Calculated properties

compound & case & functional & remark & result \\
\hline
amorphous phase of Ta3N5 & reaction Ta-N + CH3OH → Ta-OCH3 + H-N of one molecule with one Ta-N bond, at one 2.11 Å bond picked for a low transition state, with the attacked Ta bonded to 6 N, and the leaving N to 4 Ta at angles of 95°, 119° and 148° to the bond & PBE0-D3(BJ) on r2SCAN+rVV10 geometries & a learned potential made the glass; the attacked bond doesn't fully break & theoretical band gap E_g at Γ for the transition structure 2.76 eV; theoretical band gap E_g of the simulation cell (Γ point, product) 2.73 eV \\
thermal ALD of Co on Co(0001) from Co(acac)2, then Al(CH3)3 & doses: 10 Pa for 2 s then 100 Pa for 10 s, with 5 s purges, acac: acetylacetonate & a mean-field microkinetic model on r2SCAN+rVV10//rev-vdW-DF2 (worse than guessing on published processes) & this model missed its lab check; the model has no sink for the precursor's carbon, so any that stays limits growth; the precursor may be bound too weakly, as this method favours another spin; saturation is unsure, as dense layers rebuild the surface; no growth of Co, with solid Al2O3 favoured; that may be false, as this functional puts deposition too far uphill & net Co deposition per ALD cycle at 100 °C 0.00 atoms/nm² \\
Rh(100) + 10.5 Cl/nm² (adsorbed on the bare surface) & 1.15 nm² cell & r2SCAN+rVV10 & its electronic state is in doubt; r2SCAN+rVV10's magnetism here may be an artefact; this method missed its lab check on level shifts & work function Φ 5.60 eV; work function shift with respect to the unmodified surface 0.40 eV \\
single F atom on suspended graphene containing a 21.8° pentagon-heptagon tilt grain boundary & - & r2SCAN+rVV10 & barely checked against measurements & E_ads at the preferred site (vs. isolated atom, > 0 if bound) 2.11 eV; adsorption energy referenced to ½ F2, at the deepest site -1.27 eV; ΔE vs a pristine-sheet adatom (deepest site) -0.59 eV \\